| Compound | Symmetry | Method | Remark | Alloy formation enthalpy from the C2/m parent compounds LiO and NaO [meV/atom] |
|---|---|---|---|---|
| Na2LiO3 | #8 | RPA@r2SCAN | doubtful: the cell and its end members may not have kept one structure | 33.19 |